{"compound": "AuNiSn", "space_group": "P-62m", "method": "MACE-MPA-0 (machine-learned potential)", "formation energy per atom [eV/atom]": 0.0}
{"compound": "W2Nb2C3", "space_group": "C2/m", "method": "r²SCAN", "mean distance between the tungsten site and the 5 closest atoms [Å]": 2.169}
{"compound": "Zr2CoNiSi2", "space_group": "C2/m", "system": "+0.75% uniaxial strain along [100]", "method": "GGA-PBEsol", "volume per atom [Å³/atom]": 15}
{"compound": "beta-Ga2Se3", "space_group": "Cc", "system": "+1% uniaxial strain along [001]", "method": "HSEsol", "computed direct band gap [eV]": 1.992, "experimental value": "unstrained Ga2Se3 (β, Cc): band gap 1.98 eV (300 K, electrical)"}